PbZn₃S₂Se₂ in Cmm2 by PBEsol+D3 => theoretical energy band gap 0.68 eV
Al2In2NPAs2 in Pmm2 by HSEsol => theoretical energy band gap 0.00 eV
B-Ta2O5 in C2/c, -2% biaxial strain in the (100) plane by G0W0+BSE => lowest direct exciton binding energy 0.478 eV, lowest optically allowed excitonic transition energy 4.733 eV, n(589 nm) with excitonic effects 2.380 [experiment: unstrained Ta2O5 (phase not stated): refractive index 2.27 (at 488 nm)]
InGa₃Al₂N₆ in C222, -3% biaxial strain in the (001) plane, other dimensions held by PBEsol (remark: without LO-TO splitting) => maximum zone-center phonon frequency (no LO-TO splitting) 762 cm^-1
HfNbF₆ in Fm-3m, +1% biaxial strain in the (111) plane, other dimensions held by r2SCAN-L => D(E) averaged from about 0.2 eV below to about 0.2 eV above EF 1.435 states/eV per atom
Ti2Ni4AlGa in P4/mmm by r2SCAN => crystal density 7.026 g/cm3, nearest-neighbor distance averaged over all atoms 2.537 Å, average Al-site bond length (14 nearest neighbors) 2.704 Å
Ru2Co2Ni3 in Cmmm, on the lattice of Fe2Co2Ni3 by PBEsol => D(E) averaged from about 0.2 eV below to about 0.2 eV above EF 1.353 states/eV per atom, spin polarization near the Fermi level -33.00 %, largest local spin magnetic moment μ_spin 1.595 μ_B
TaHf₇N₄ in P3m1 by MACE-MPA-0 (machine-learned potential) => lowest ω_opt(Γ) (< 0 if imaginary) 35.16 cm^-1
Fe₇Co₉ in I4/mmm by r2SCAN => formation energy per atom 0.27 eV atom⁻¹
FeSeO in P21/c, +1.2% biaxial strain in the (100) plane by PBEsol => elastic strain energy 3.873 meV per atom, mean biaxial stress (tension positive) 4.482 GPa
PtMo₂Se₂Te₄ in P-6m2 by mBEEF => D(E) averaged from about 0.2 eV below to about 0.2 eV above EF 0.344 states/eV per atom
Ca₂Ti₂As₂OCl₂ in I4/mmm, -0.75% biaxial strain in the (001) plane by r2SCAN => magnetic moment 0.14 μ_B/atom
Ca₂LaRuO₆ in P-1 by HSE06 (remark: doubtful) => formation energy per atom -2.48 eV atom⁻¹
Sc₂TaN₃O in Immm by HISS => volume per atom 12.4 Å3/atom
Au₃Ag in Pmm2 by WC => volume per atom 17.3 Å3/atom
MnNi₂ in Immm by AM05 (remark: not the ground state) => formation energy per atom 0.00 eV atom⁻¹